Calculated properties

SevenNet-l3i5 (machine-learned potential) predicts that silicon(IV) sulfide [#180] has an enthalpy of formation of -0.36 eV/atom. Experiment gives SiS2 (Ibam) a formation enthalpy of -250.6 kJ/mol (298 K).

SCAN predicts that BeZn3S4 [#156] (remark: doubtful: it includes the strain energy of another functional's geometry) has an enthalpy of formation of -1.02 eV/atom.

GGA-PBEsol predicts that Au3Al2GaSe6 [#8] has an enthalpy of formation of -0.29 eV/atom.

vdW-DF2 gives AlB3N2Sb2 [#8] (remark: doubtful: it includes the strain energy of another functional's geometry) an enthalpy of formation of 0.16 eV/atom.